Simulation summary

Formula & Case & Functional & Remark & Result \\
\hline
F loss from Ta(NH)F$_{5}$* to give Ta(NH)F$_{4}$* and F* on the N-terminated (10-11) facet of epsilon-TaN & - & harmonic transition-state theory on r2SCAN+rVV10//rev-vdW-DF2 & the same calculation in rev-vdW-DF2 missed its lab check on barriers; the barrier may be far too high, as the path may not begin at the reactant's lowest pose & log₁₀ of the forward rate constant k$_{f}$ (s⁻¹) at 200 °C 6.9; log₁₀ of the forward rate constant k$_{f}$ (s⁻¹) at 300 °C 7.9; log₁₀ of the forward rate constant k$_{f}$ (s⁻¹) at 400 °C 8.7; base-10 logarithm of the per-site reverse rate constant in s⁻¹ at 300 °C and unit coverages -2.6 \\
surface step TiF$_{2}$* + H* → TiF* + HF* on the N/Ti-terminated (100) face of TiN & - & harmonic transition-state theory on optB88-vdW//rev-vdW-DF2 & the same calculation in rev-vdW-DF2 missed its lab check on barriers; freeing the products takes more than this barrier; a reactant or product has no intact minimum & log10 k$_{fwd}$ (s⁻¹ per site, unit coverages) at 200 °C -15.1; log10 k$_{fwd}$ (s⁻¹ per site, unit coverages) at 300 °C -10.1; log10 k$_{fwd}$ (s⁻¹ per site, unit coverages) at 400 °C -6.6 \\
the reaction Mo(OH)Cl* → MoCl* + OH* on Mo/N-terminated β-Mo2N(001) & - & harmonic transition-state theory on r2SCAN+rVV10//rev-vdW-DF2 & the same calculation in rev-vdW-DF2 missed its lab check on barriers & log₁₀ of the forward rate constant k$_{f}$ (s⁻¹) at 200 °C 2.0; log₁₀ of the forward rate constant k$_{f}$ (s⁻¹) at 300 °C 4.1; log₁₀ of the forward rate constant k$_{f}$ (s⁻¹) at 400 °C 5.6; base-10 logarithm of the per-site reverse rate constant in s⁻¹ at 300 °C and unit coverages 10.1 \\
CH$_{3}$CH$_{2}$OH* → CH$_{3}$CH$_{2}$O* + H* on ethylbenzene-precovered Ru(0001) (1.3 molecules/nm²) & 1.59 nm² cell, PhEt: ethylbenzene & harmonic transition-state theory on r2SCAN+rVV10//rev-vdW-DF2 & the same calculation in rev-vdW-DF2 missed its lab check on clean surfaces' barriers & log₁₀ of the forward rate constant k$_{f}$ (s⁻¹) at 200 °C 7.6; log₁₀ of the forward rate constant k$_{f}$ (s⁻¹) at 300 °C 8.5; log₁₀ of the forward rate constant k$_{f}$ (s⁻¹) at 400 °C 9.2; base-10 logarithm of the per-site reverse rate constant in s⁻¹ at 300 °C and unit coverages 1.5 \\
Co(CH$_{2}$CHCH$_{2}$)(CO)* → Co(CH$_{2}$CHCH$_{2}$)* + CO* on Co(0001) & - & harmonic transition-state theory on r2SCAN+rVV10//rev-vdW-DF2 & the same calculation in rev-vdW-DF2 missed its lab check on barriers & log₁₀ of the forward rate constant k$_{f}$ (s⁻¹) at 200 °C 9.7; log₁₀ of the forward rate constant k$_{f}$ (s⁻¹) at 300 °C 10.2; log₁₀ of the forward rate constant k$_{f}$ (s⁻¹) at 400 °C 10.6; base-10 logarithm of the per-site reverse rate constant in s⁻¹ at 300 °C and unit coverages 12.2 \\
H atom transfer from adsorbed CH$_{3}$CHCH$_{2}$ to the Al-terminated RuAl(100) surface, leaving CH$_{3}$CHCH* & - & harmonic transition-state theory on RPBE//rev-vdW-DF2 & - & log₁₀ of the forward rate constant k$_{f}$ (s⁻¹) at 200 °C 0.6; log₁₀ of the forward rate constant k$_{f}$ (s⁻¹) at 300 °C 2.7; log₁₀ of the forward rate constant k$_{f}$ (s⁻¹) at 400 °C 4.2; base-10 logarithm of the per-site reverse rate constant in s⁻¹ at 300 °C and unit coverages 2.8; reactive sticking coefficient at 300 °C (log10) -12.6 \\
CH$_{3}$NH$_{2}$(ads) → CH$_{3}$(ads) + NH$_{2}$(ads) on Al$_{3}$Ta(110) with Al termination & - & harmonic transition-state theory on optB88-vdW//rev-vdW-DF2 & the same calculation in rev-vdW-DF2 missed its lab check on barriers & log₁₀ of the forward rate constant k$_{f}$ (s⁻¹) at 200 °C -3.3; log₁₀ of the forward rate constant k$_{f}$ (s⁻¹) at 300 °C -0.2; log₁₀ of the forward rate constant k$_{f}$ (s⁻¹) at 400 °C 2.0; base-10 logarithm of the per-site reverse rate constant in s⁻¹ at 300 °C and unit coverages -9.9; reactive sticking coefficient at 300 °C (log10) -7.7 \\
*CH$_{2}$CHCH$_{2}$ → *CH$_{2}$CHCH + *H over Rh(111) & - & harmonic transition-state theory on RPBE//rev-vdW-DF2 & - & log₁₀ of the forward rate constant k$_{f}$ (s⁻¹) at 200 °C 6.7; log₁₀ of the forward rate constant k$_{f}$ (s⁻¹) at 300 °C 7.7; log₁₀ of the forward rate constant k$_{f}$ (s⁻¹) at 400 °C 8.4; base-10 logarithm of the per-site reverse rate constant in s⁻¹ at 300 °C and unit coverages 8.6 \\
surface reaction Al(CH$_{3}$)(ads) + H(ads) → Al(ads) + CH$_{4}$(ads) on Al-terminated Al$_{3}$Ti(110) & - & harmonic transition-state theory on rev-vdW-DF2 & this method missed its lab check on barriers; a lower path, on which other bonds change too, may exist & log10 k$_{fwd}$ (s⁻¹ per site, unit coverages) at 200 °C -6.5; log10 k$_{fwd}$ (s⁻¹ per site, unit coverages) at 300 °C -3.1; log10 k$_{fwd}$ (s⁻¹ per site, unit coverages) at 400 °C -0.8; base-10 logarithm of the per-site reverse rate constant in s⁻¹ at 300 °C and unit coverages -3.7 \\
loss of the N(CH$_{3}$)$_{2}$ ligand from Nb(N(CH$_{3}$)$_{2}$)* to give Nb* + N(CH$_{3}$)$_{2}$* on the Si termination of NbSi$_{2}$(10-12) & - & harmonic transition-state theory on RPBE//rev-vdW-DF2 & - & log₁₀ of the forward rate constant k$_{f}$ (s⁻¹) at 200 °C -2.1; log₁₀ of the forward rate constant k$_{f}$ (s⁻¹) at 300 °C 0.3; log₁₀ of the forward rate constant k$_{f}$ (s⁻¹) at 400 °C 2.0 \\
surface reaction AlH(CH$_{3}$)$_{2}$Br* + TiBr$_{3}$* → Ti(CH$_{3}$)Br$_{3}$* + AlH(CH$_{3}$)Br* on the Al-terminated γ-TiAl(110) surface & - & harmonic transition-state theory on rev-vdW-DF2 & this method missed its lab check on barriers; a bond is so stretched that an adsorbate may be little more than its pieces; the path may rise further; the barrier may be far too high, as the path may not begin at the reactant's lowest pose; only an estimate, as no saddle converged & log10 k$_{fwd}$ (s⁻¹ per site, unit coverages) at 200 °C 7.6; log10 k$_{fwd}$ (s⁻¹ per site, unit coverages) at 300 °C 8.3; log10 k$_{fwd}$ (s⁻¹ per site, unit coverages) at 400 °C 8.8 \\
reaction AlH2(Cp)* → AlH(Cp)* + H* on Al/Co-terminated CoAl(110) & - & harmonic transition-state theory on RPBE//rev-vdW-DF2 & - & log₁₀ of the forward rate constant k$_{f}$ (s⁻¹) at 200 °C 12.9; log₁₀ of the forward rate constant k$_{f}$ (s⁻¹) at 300 °C 13.0; log₁₀ of the forward rate constant k$_{f}$ (s⁻¹) at 400 °C 13.0; base-10 logarithm of the per-site reverse rate constant in s⁻¹ at 300 °C and unit coverages 12.8; reactive sticking coefficient at 300 °C (log10) 0.0 \\
loss of one F atom from adsorbed SiCl$_{2}$F$_{2}$ to the surface, forming SiCl$_{2}$F* and F*, on Si-terminated WSi$_{2}$(112) in the tetragonal phase & - & harmonic transition-state theory on RPBE//rev-vdW-DF2 & the reactant is unbound in this method, so this means little & log₁₀ of the forward rate constant k$_{f}$ (s⁻¹) at 200 °C -2.8; log₁₀ of the forward rate constant k$_{f}$ (s⁻¹) at 300 °C -0.1; log₁₀ of the forward rate constant k$_{f}$ (s⁻¹) at 400 °C 1.7 \\
H atom transfer from adsorbed CH$_{3}$CH to the Si-terminated TaSi$_{2}$(10-12) surface, leaving CH$_{3}$C* & - & harmonic transition-state theory on optB88-vdW//rev-vdW-DF2 & the same calculation in rev-vdW-DF2 missed its lab check on barriers & log₁₀ of the forward rate constant k$_{f}$ (s⁻¹) at 200 °C 8.8; log₁₀ of the forward rate constant k$_{f}$ (s⁻¹) at 300 °C 9.6; log₁₀ of the forward rate constant k$_{f}$ (s⁻¹) at 400 °C 10.1; base-10 logarithm of the per-site reverse rate constant in s⁻¹ at 300 °C and unit coverages 7.2 \\
reaction cyclo[C(CH3)CH2CH2CHCH]* → MeCpH* + H* on Sc/Si-terminated ScSi(010) (axes c < a < b) & MeCpH: 1-methylcyclopentadiene & harmonic transition-state theory on RPBE//rev-vdW-DF2 & the program warned about an electronic state; the barrier may be too low, as DFT didn't follow the whole path & log₁₀ of the forward rate constant k$_{f}$ (s⁻¹) at 200 °C 2.8; log₁₀ of the forward rate constant k$_{f}$ (s⁻¹) at 300 °C 4.5; log₁₀ of the forward rate constant k$_{f}$ (s⁻¹) at 400 °C 5.7 \\
reaction Mo(CH2CHCH2)Cp(CO)2* + O* → MoCp(CO)2* + CH2CH(CH2)O* on Mo(110) & - & harmonic transition-state theory on RPBE//rev-vdW-DF2 & only an estimate, as no saddle converged & log10 k$_{fwd}$ (s⁻¹ per site, unit coverages) at 200 °C -0.6; log10 k$_{fwd}$ (s⁻¹ per site, unit coverages) at 300 °C 2.0; log10 k$_{fwd}$ (s⁻¹ per site, unit coverages) at 400 °C 3.8; base-10 logarithm of the per-site reverse rate constant in s⁻¹ at 300 °C and unit coverages 5.9 \\
reaction H2O* + O* → 2 OH* on Si-terminated IrSi(011) (axes b < a < c) & - & harmonic transition-state theory on optB88-vdW//rev-vdW-DF2 & the same calculation in rev-vdW-DF2 missed its lab check on barriers & log10 k$_{fwd}$ (s⁻¹ per site, unit coverages) at 200 °C 13.0; log10 k$_{fwd}$ (s⁻¹ per site, unit coverages) at 300 °C 13.1; log10 k$_{fwd}$ (s⁻¹ per site, unit coverages) at 400 °C 13.1; base-10 logarithm of the per-site reverse rate constant in s⁻¹ at 300 °C and unit coverages -4.7 \\
reaction MoH2(Cp)* → MoH2* + (Cp)* on Si-terminated tetragonal MoSi2(112) & - & harmonic transition-state theory on RPBE//rev-vdW-DF2 & a much lower path may exist; the saddle is mainly another motion than the bond's breaking & log₁₀ of the forward rate constant k$_{f}$ (s⁻¹) at 200 °C -3.4; log₁₀ of the forward rate constant k$_{f}$ (s⁻¹) at 300 °C -0.3; log₁₀ of the forward rate constant k$_{f}$ (s⁻¹) at 400 °C 1.8 \\
reaction B2* → 2 B* on Si-terminated MnP-type RhSi(011) (axes b < a < c) & - & harmonic transition-state theory on rev-vdW-DF2 & this method missed its lab check on barriers; the saddle has no imaginary mode on a rigid slab & log₁₀ of the forward rate constant k$_{f}$ (s⁻¹) at 200 °C -0.6; log₁₀ of the forward rate constant k$_{f}$ (s⁻¹) at 300 °C 1.8; log₁₀ of the forward rate constant k$_{f}$ (s⁻¹) at 400 °C 3.4; base-10 logarithm of the per-site reverse rate constant in s⁻¹ at 300 °C and unit coverages 9.4 \\
CH$_{2}$CH* → CH$_{2}$* + CH* on Ir(211) & - & harmonic transition-state theory on rev-vdW-DF2 & this method missed its lab check on barriers & log₁₀ of the forward rate constant k$_{f}$ (s⁻¹) at 200 °C 0.3; log₁₀ of the forward rate constant k$_{f}$ (s⁻¹) at 300 °C 2.5; log₁₀ of the forward rate constant k$_{f}$ (s⁻¹) at 400 °C 4.0; base-10 logarithm of the per-site reverse rate constant in s⁻¹ at 300 °C and unit coverages -0.2 \\
*CF$_{3}$C(O)CC(O)CF$_{2}$O → *CF$_{2}$C(O)CC(CF$_{3}$)O + *O over Cu(111) & - & harmonic transition-state theory on rev-vdW-DF2 & this method missed its lab check on barriers & log₁₀ of the forward rate constant k$_{f}$ (s⁻¹) at 200 °C -1.8; log₁₀ of the forward rate constant k$_{f}$ (s⁻¹) at 300 °C 0.8; log₁₀ of the forward rate constant k$_{f}$ (s⁻¹) at 400 °C 2.7; base-10 logarithm of the per-site reverse rate constant in s⁻¹ at 300 °C and unit coverages 10.4 \\
SiHN(C(CH$_{3}$)(NCH$_{3}$))(CH$_{3}$)(a) fragmentation to SiN(C(CH$_{3}$)(NCH$_{3}$))(CH$_{3}$)(a) + H(a) on (111)-oriented CoSi$_{2}$ with a terminating layer of Si & - & harmonic transition-state theory on r2SCAN+rVV10//rev-vdW-DF2 & the same calculation in rev-vdW-DF2 missed its lab check on barriers & log₁₀ of the forward rate constant k$_{f}$ (s⁻¹) at 200 °C 1.5; log₁₀ of the forward rate constant k$_{f}$ (s⁻¹) at 300 °C 3.6; log₁₀ of the forward rate constant k$_{f}$ (s⁻¹) at 400 °C 5.1; base-10 logarithm of the per-site reverse rate constant in s⁻¹ at 300 °C and unit coverages -1.9 \\
the reaction CH3O* → HCHO* + H* on Ni(111) & - & harmonic transition-state theory on optB88-vdW//rev-vdW-DF2 & the same calculation in rev-vdW-DF2 missed its lab check on barriers & log₁₀ of the forward rate constant k$_{f}$ (s⁻¹) at 200 °C 4.1; log₁₀ of the forward rate constant k$_{f}$ (s⁻¹) at 300 °C 5.7; log₁₀ of the forward rate constant k$_{f}$ (s⁻¹) at 400 °C 6.8; base-10 logarithm of the per-site reverse rate constant in s⁻¹ at 300 °C and unit coverages 7.6 \\
reaction NH2* + O* → NH* + OH* on Ni/Si-terminated NiSi(010) (axes b < a < c) & - & harmonic transition-state theory on r2SCAN+rVV10//rev-vdW-DF2 & the same calculation in rev-vdW-DF2 missed its lab check on barriers & log10 k$_{fwd}$ (s⁻¹ per site, unit coverages) at 200 °C 2.1; log10 k$_{fwd}$ (s⁻¹ per site, unit coverages) at 300 °C 4.0; log10 k$_{fwd}$ (s⁻¹ per site, unit coverages) at 400 °C 5.4; base-10 logarithm of the per-site reverse rate constant in s⁻¹ at 300 °C and unit coverages 4.3 \\
reaction cyclo[CCCHCHCH]* → CCHCHCHC* on Al/Ir-terminated IrAl(110) & - & harmonic transition-state theory on RPBE//rev-vdW-DF2 & the barrier may be too low, as DFT didn't follow the whole path & log₁₀ of the forward rate constant k$_{f}$ (s⁻¹) at 200 °C 4.1; log₁₀ of the forward rate constant k$_{f}$ (s⁻¹) at 300 °C 5.7; log₁₀ of the forward rate constant k$_{f}$ (s⁻¹) at 400 °C 6.8; base-10 logarithm of the reverse reaction rate constant in s⁻¹ at 300 °C 2.6 \\
*CH$_{3}$CHCH → *CH$_{3}$CCH + *H on the Al/Rh-terminated RhAl(110) facet & - & harmonic transition-state theory on RPBE//rev-vdW-DF2 & - & log₁₀ of the forward rate constant k$_{f}$ (s⁻¹) at 200 °C 6.4; log₁₀ of the forward rate constant k$_{f}$ (s⁻¹) at 300 °C 7.6; log₁₀ of the forward rate constant k$_{f}$ (s⁻¹) at 400 °C 8.4; base-10 logarithm of the per-site reverse rate constant in s⁻¹ at 300 °C and unit coverages 3.8 \\
the reaction Co(iPr-amd)* → Co(CH3CH(CH3)NC(CH3)NC(CH3)CH3)* + H* on Co/Si-terminated CoSi(100) & iPr-amd: N,N'-diisopropylacetamidinate & harmonic transition-state theory on RPBE//rev-vdW-DF2 & the barrier may be too low, as DFT didn't follow the whole path & log₁₀ of the forward rate constant k$_{f}$ (s⁻¹) at 200 °C 1.1; log₁₀ of the forward rate constant k$_{f}$ (s⁻¹) at 300 °C 3.3; log₁₀ of the forward rate constant k$_{f}$ (s⁻¹) at 400 °C 4.8; base-10 logarithm of the per-site reverse rate constant in s⁻¹ at 300 °C and unit coverages 3.3 \\
the reaction TiF* → Ti* + F* on Si/Ti-terminated C54-TiSi2(131) (axes a < b < c) & - & harmonic transition-state theory on rev-vdW-DF2 & this method missed its lab check on barriers & log₁₀ of the forward rate constant k$_{f}$ (s⁻¹) at 200 °C -0.1; log₁₀ of the forward rate constant k$_{f}$ (s⁻¹) at 300 °C 2.2; log₁₀ of the forward rate constant k$_{f}$ (s⁻¹) at 400 °C 3.9; base-10 logarithm of the per-site reverse rate constant in s⁻¹ at 300 °C and unit coverages 6.5 \\
reaction Sc(acac)* → Sc* + acac* on Al/Sc-terminated Al3Sc(111) & acac: acetylacetonate & harmonic transition-state theory on r2SCAN+rVV10//rev-vdW-DF2 & the same calculation in rev-vdW-DF2 missed its lab check on barriers; an earlier saddle may be higher & log₁₀ of the forward rate constant k$_{f}$ (s⁻¹) at 200 °C -8.4; log₁₀ of the forward rate constant k$_{f}$ (s⁻¹) at 300 °C -4.8; log₁₀ of the forward rate constant k$_{f}$ (s⁻¹) at 400 °C -2.2; base-10 logarithm of the per-site reverse rate constant in s⁻¹ at 300 °C and unit coverages 8.0 \\
reaction Ni(CH2CHCH2)(Cp)* → Ni(CH2CCH2)(Cp)* + H* on Si-terminated NiSi2(111) & - & harmonic transition-state theory on rev-vdW-DF2 & this method missed its lab check on barriers; only an estimate, as no saddle converged & log₁₀ of the forward rate constant k$_{f}$ (s⁻¹) at 200 °C 4.1; log₁₀ of the forward rate constant k$_{f}$ (s⁻¹) at 300 °C 5.8; log₁₀ of the forward rate constant k$_{f}$ (s⁻¹) at 400 °C 6.9; base-10 logarithm of the per-site reverse rate constant in s⁻¹ at 300 °C and unit coverages 1.5; reactive sticking coefficient at 300 °C (log10) 0.0 \\